Calculated properties

| Crystal | Symmetry | Theory | Result |
|---|---|---|---|
| LaAg2Sn2 | P2_1/m | r2SCAN | unscreened Drude ħω_p 3.52 eV; lowest bare plasma energy over all polarisations 3.00 eV; lowest plasmon energy 12.10 eV; LSPR quality factor −ε′/ε″ (λ = 633 nm) 0.02; solar absorptance α_s (opaque) 43 %; visible light transmittance of a 10 nm film 24 % |
| ZrPd5Pt6 | Immm | r2SCAN | unscreened Drude ħω_p 4.14 eV; lowest bare plasma energy over all polarisations 3.95 eV; LSPR quality factor −ε′/ε″ (λ = 633 nm) 0.49; solar absorptance α_s (opaque) 29 %; visible light transmittance of a 10 nm film 19 %; hyperbolic spectral bandwidth Δ(ħω) 0.00 eV |
| HfTa2Nb | Immm | r2SCAN | unscreened Drude ħω_p 6.23 eV; lowest bare plasma energy over all polarisations 5.60 eV; lowest plasmon energy 19.95 eV; LSPR quality factor −ε′/ε″ (λ = 633 nm) 0.89; solar absorptance α_s (opaque) 32 %; visible light transmittance of a 10 nm film 40 % |
| Rh2Cu | P-3m1 | r2SCAN | unscreened Drude ħω_p 7.15 eV; lowest bare plasma energy over all polarisations 6.37 eV; lowest plasmon energy 22.32 eV; LSPR quality factor −ε′/ε″ (λ = 633 nm) 0.97; solar absorptance α_s (opaque) 21 %; visible light transmittance of a 10 nm film 15 % |
| Sc3Pd2Al9 | Immm | r2SCAN | unscreened Drude ħω_p 2.76 eV; lowest bare plasma energy over all polarisations 2.59 eV; lowest plasmon energy 15.34 eV; LSPR quality factor −ε′/ε″ (λ = 633 nm) 0.06; solar absorptance α_s (opaque) 41 %; visible light transmittance of a 10 nm film 20 % |
| Y2IrAu | Fm-3m | r2SCAN | unscreened Drude ħω_p 5.79 eV; lowest plasmon energy 11.33 eV; LSPR quality factor −ε′/ε″ (λ = 633 nm) 0.09; solar absorptance α_s (opaque) 40 %; visible light transmittance of a 10 nm film 42 %; average interband ε₂ between 800 and 2500 nm 24 |
| IrZnSn | P4/nmm | r2SCAN | unscreened Drude ħω_p 5.03 eV; lowest plasmon energy 15.18 eV; solar absorptance α_s (opaque) 53 %; visible light transmittance of a 10 nm film 27 %; hyperbolic spectral bandwidth Δ(ħω) 0.00 eV; average interband ε₂ between 800 and 2500 nm 5.1 |
| ordered Hf0.5Ti1.5Rh | P4mm | r2SCAN | unscreened Drude ħω_p 3.77 eV; lowest bare plasma energy over all polarisations 3.11 eV; lowest plasmon energy 9.76 eV; solar absorptance α_s (opaque) 40 %; visible light transmittance of a 10 nm film 15 %; hyperbolic spectral bandwidth Δ(ħω) 0.00 eV |
| CaLa3Pt2 | Pmc2_1 | r2SCAN | unscreened Drude ħω_p 2.30 eV; lowest bare plasma energy over all polarisations 1.49 eV; lowest plasmon energy 10.93 eV; LSPR quality factor −ε′/ε″ (λ = 633 nm) 0.47; solar absorptance α_s (opaque) 44 %; visible light transmittance of a 10 nm film 37 % |
| Sr3Zn7Al2 | R-3m | r2SCAN | unscreened Drude ħω_p 4.48 eV; lowest bare plasma energy over all polarisations 4.06 eV; lowest plasmon energy 11.85 eV; LSPR quality factor −ε′/ε″ (λ = 633 nm) 0.76; solar absorptance α_s (opaque) 30 %; visible light transmittance of a 10 nm film 26 % |
| FeAu | P4/mmm | r2SCAN | unscreened Drude ħω_p 7.20 eV; lowest bare plasma energy over all polarisations 6.92 eV; LSPR quality factor −ε′/ε″ (λ = 633 nm) 0.95; solar absorptance α_s (opaque) 32 %; visible light transmittance of a 10 nm film 42 %; hyperbolic spectral bandwidth Δ(ħω) 0.00 eV |
| Sc5Mg2Ni2Cu | P4/mbm | r2SCAN | unscreened Drude ħω_p 2.80 eV; lowest bare plasma energy over all polarisations 2.31 eV; lowest plasmon energy 12.59 eV; LSPR quality factor −ε′/ε″ (λ = 633 nm) 0.31; solar absorptance α_s (opaque) 40 %; visible light transmittance of a 10 nm film 32 % |
| PdAu8Al2 | C2/m | r2SCAN | unscreened Drude ħω_p 6.71 eV; lowest bare plasma energy over all polarisations 6.08 eV; LSPR quality factor −ε′/ε″ (λ = 633 nm) 1.0; solar absorptance α_s (opaque) 26 %; visible light transmittance of a 10 nm film 35 %; hyperbolic spectral bandwidth Δ(ħω) 0.00 eV |
| La2GeSi2 | C2/m | r2SCAN | unscreened Drude ħω_p 2.57 eV; lowest bare plasma energy over all polarisations 2.35 eV; lowest plasmon energy 13.66 eV; LSPR quality factor −ε′/ε″ (λ = 633 nm) 0.13; solar absorptance α_s (opaque) 44 %; visible light transmittance of a 10 nm film 28 % |
| Ge2SbSe3 | P2_1/m | r²SCAN+rVV10 | unscreened Drude ħω_p 1.89 eV; lowest bare plasma energy over all polarisations 0.79 eV; lowest plasmon energy 0.70 eV; above-plasmon transparency window width 0.00 eV; solar absorptance α_s (opaque) 61 %; visible light transmittance of a 10 nm film 32 % |
| Ca2ScNi3As4 | P-4m2 | r2SCAN | unscreened Drude ħω_p 2.81 eV; lowest bare plasma energy over all polarisations 1.22 eV; lowest plasmon energy 16.96 eV; solar absorptance α_s (opaque) 55 %; visible light transmittance of a 10 nm film 38 %; hyperbolic spectral bandwidth Δ(ħω) 0.08 eV |
| Ca2La3Ir2 | C2/m | r2SCAN | unscreened Drude ħω_p 2.50 eV; lowest bare plasma energy over all polarisations 2.09 eV; lowest plasmon energy 11.06 eV; LSPR quality factor −ε′/ε″ (λ = 633 nm) 0.27; solar absorptance α_s (opaque) 44 %; visible light transmittance of a 10 nm film 36 % |
| CaIrZn11 | C2/m | r2SCAN | unscreened Drude ħω_p 4.90 eV; lowest bare plasma energy over all polarisations 3.98 eV; lowest plasmon energy 12.59 eV; LSPR quality factor −ε′/ε″ (λ = 633 nm) 0.59; solar absorptance α_s (opaque) 30 %; visible light transmittance of a 10 nm film 23 % |
| MgPtZn2 | I4/mmm | r2SCAN | unscreened Drude ħω_p 6.71 eV; lowest bare plasma energy over all polarisations 5.40 eV; lowest plasmon energy 15.31 eV; solar absorptance α_s (opaque) 38 %; visible light transmittance of a 10 nm film 20 %; hyperbolic spectral bandwidth Δ(ħω) 0.00 eV |
| TiMnFe | Imma | r2SCAN | unscreened Drude ħω_p 3.76 eV; lowest bare plasma energy over all polarisations 3.64 eV; lowest plasmon energy 9.69 eV; LSPR quality factor −ε′/ε″ (λ = 633 nm) 0.10; solar absorptance α_s (opaque) 39 %; visible light transmittance of a 10 nm film 17 % |
| Rh3Zn | C2/m | r2SCAN | unscreened Drude ħω_p 5.76 eV; lowest bare plasma energy over all polarisations 3.72 eV; lowest plasmon energy 23.62 eV; LSPR quality factor −ε′/ε″ (λ = 633 nm) 0.56; solar absorptance α_s (opaque) 26 %; visible light transmittance of a 10 nm film 14 % |
| ordered Y3Mg0.5Zn0.5 | I4/mmm | r2SCAN | unscreened Drude ħω_p 2.34 eV; lowest bare plasma energy over all polarisations 0.98 eV; lowest plasmon energy 12.24 eV; LSPR quality factor −ε′/ε″ (λ = 633 nm) 0.15; solar absorptance α_s (opaque) 45 %; visible light transmittance of a 10 nm film 33 % |
| Ba2AuGa | R3m | r²SCAN+rVV10 | unscreened Drude ħω_p 2.70 eV; lowest bare plasma energy over all polarisations 1.87 eV; lowest plasmon energy 7.22 eV; LSPR quality factor −ε′/ε″ (λ = 633 nm) 0.79; solar absorptance α_s (opaque) 43 %; visible light transmittance of a 10 nm film 49 % |
| Zr6IrSe2 | P-62m | r2SCAN | unscreened Drude ħω_p 3.26 eV; lowest bare plasma energy over all polarisations 1.93 eV; lowest plasmon energy 18.02 eV; LSPR quality factor −ε′/ε″ (λ = 633 nm) 0.10; solar absorptance α_s (opaque) 39 %; visible light transmittance of a 10 nm film 19 % |
| Ag7Zn2GaSn2 | Cmmm | r2SCAN | unscreened Drude ħω_p 6.74 eV; lowest bare plasma energy over all polarisations 6.02 eV; lowest plasmon energy 10.23 eV; LSPR quality factor −ε′/ε″ (λ = 633 nm) 1.3; solar absorptance α_s (opaque) 21 %; visible light transmittance of a 10 nm film 26 % |
| ScZn3 | P6_3/mmc | r2SCAN | unscreened Drude ħω_p 4.76 eV; lowest bare plasma energy over all polarisations 4.53 eV; lowest plasmon energy 13.86 eV; LSPR quality factor −ε′/ε″ (λ = 633 nm) 0.59; solar absorptance α_s (opaque) 33 %; visible light transmittance of a 10 nm film 31 % |
| Sc2HfPt2 | P4/mbm | r2SCAN | unscreened Drude ħω_p 3.00 eV; lowest bare plasma energy over all polarisations 2.83 eV; lowest plasmon energy 11.80 eV; LSPR quality factor −ε′/ε″ (λ = 633 nm) 0.36; solar absorptance α_s (opaque) 40 %; visible light transmittance of a 10 nm film 26 % |
| CaRhAl11 | C2/m | r2SCAN | unscreened Drude ħω_p 5.72 eV; lowest bare plasma energy over all polarisations 4.49 eV; lowest plasmon energy 15.67 eV; LSPR quality factor −ε′/ε″ (λ = 633 nm) 0.64; solar absorptance α_s (opaque) 24 %; visible light transmittance of a 10 nm film 13 % |
| Y3Ni3Al | Cmcm | r2SCAN | unscreened Drude ħω_p 3.05 eV; lowest bare plasma energy over all polarisations 2.53 eV; lowest plasmon energy 13.58 eV; LSPR quality factor −ε′/ε″ (λ = 633 nm) 0.19; solar absorptance α_s (opaque) 38 %; visible light transmittance of a 10 nm film 27 % |
| Zr6CoSn2 | P-62m | r2SCAN | unscreened Drude ħω_p 3.78 eV; lowest bare plasma energy over all polarisations 2.08 eV; lowest plasmon energy 16.39 eV; solar absorptance α_s (opaque) 45 %; visible light transmittance of a 10 nm film 28 %; hyperbolic spectral bandwidth Δ(ħω) 0.00 eV |
| MgPt2Cu | P4/mmm | r2SCAN | unscreened Drude ħω_p 6.54 eV; lowest bare plasma energy over all polarisations 6.27 eV; lowest plasmon energy 16.97 eV; LSPR quality factor −ε′/ε″ (λ = 633 nm) 0.33; solar absorptance α_s (opaque) 34 %; visible light transmittance of a 10 nm film 26 % |
| Pd4InSb12 | Im-3 | r²SCAN+rVV10 | unscreened Drude ħω_p 3.80 eV; lowest plasmon energy 15.21 eV; LSPR quality factor −ε′/ε″ (λ = 633 nm) 0.09; solar absorptance α_s (opaque) 37 %; visible light transmittance of a 10 nm film 19 %; average interband ε₂ between 800 and 2500 nm 44 |